First-principles data

crystal & case & method & remark & result \\
\hline
α-cristobalite SiO$_2$(101) with 4.9 F atoms per nm² & etch step (*O)3SiF + CF3(g) → (*O)2SiF• + *OCF3 (CF3• breaking the Si-O back bond, from the O side), simulation cell with a 1.63 nm² cross-section parallel to the surface & HSE06-D3(BJ)//r²SCAN+rVV10 & not checked against measurements & binding energy of the reactant on the surface before reaction (negative if bound) -0.15 eV; energy change of reaction from isolated reactants to product, best site found 1.65 eV \\
H-terminated Ge(111) (one H per surface Ge atom) & etch step (*Ge)SiH2F + H(g) → *Ge• + SiH3F(g) (H• breaking the last Si-Ge back bond, from the Si side), computational cell spanning 1.25 nm² in the surface plane & HSE06-D3(BJ)//r²SCAN+rVV10 & not checked against measurements & initial-state adsorption energy E$_{ad}$ (negative for binding) 0.01 eV; ΔE (separated reactants → separated products) -1.03 eV; relative energy of the adsorbed product state (separated reactants = 0) -1.32 eV; E$_{des}$ of the gaseous product 0.29 eV \\
Si(111), with one H on each top Si atom & reaction Si-H* + InMe3 → Si-InMe2* + CH4 (ligand exchange on a hydrogen-ended surface), 1.15 nm² cell & HSE06-D3(BJ)//r²SCAN+rVV10 with a ωB97M-V cluster correction & not checked against measurements & reactant E$_{ad}$ (negative for exothermic adsorption) -0.50 eV; ΔE$_{rxn}$ (separated reactants → separated products) -1.25 eV; relative energy of the adsorbed product state before desorption (separated reactants = 0) -1.43 eV; energy of desorption of the volatile reaction product 0.18 eV \\
clean Si(001) (2×1) with two atomic layers of Ge on top & reaction PH3(g) → PH2* + H* (dissociative adsorption) at the two atoms of one dimer (bare Ge and bare Ge), cell cross-section 2.36 nm² parallel to the surface & HSE06-D3(BJ)//r²SCAN+rVV10 & not checked against measurements & pre-reaction adsorption energy, negative when bound -1.18 eV; reaction energy from separated reactants to product -1.60 eV \\
β-Si$_3$N$_4$(0001) with mixed NH$_2$ (6.0 per nm²) and NH (6.0 per nm²) termination & reaction N-WF5* + NH3 → N-WF4(NH2)* + HF (co-reactant's ligand exchange; following N-H* + WF6 → N-WF5* + HF; the grafted W is bonded to one N of the surface; one surface proton has also moved), cell cross-section 1.50 nm² parallel to the surface & HSE06-D3(BJ)//r²SCAN+rVV10 & not checked against measurements & pre-reaction adsorption energy, negative when bound -0.43 eV; ΔE$_{rxn}$ from the separated reactants to the separated products 0.58 eV; E(separated products, best site found) − E(separated reactants) 0.57 eV; energy change from separated reactants to products still adsorbed on the surface 0.06 eV; desorption energy of the volatile product 0.52 eV \\